Computed values

## tetragonal (P4mm) PbTiO3(001) sandwiched between NbO2-terminated SrNbO3(001) electrodes under short-circuit conditions, 17 cation planes thick, ending in PbO, cubic perovskite SrNbO3 strained to fit the film, started as one domain, polarity named as it started, at the interface that the polarization points toward
r²SCAN+rVV10 results
remark: not checked against measurements; the film split into two opposed domains, so its polarization and field are only means; the relaxation didn't fully converge; the film reconstructed here
areal number density of film O to electrode Nb contacts: 6.6 per nm²
d_min(O_film–Nb_electrode): 1.89 Å
mean interfacial bond length between film O and electrode Nb: 1.89 Å
areal number density of film Pb to electrode Nb contacts: 26.6 per nm²
d_min(Pb_film–Nb_electrode): 3.65 Å
mean interfacial bond length between film Pb and electrode Nb: 3.65 Å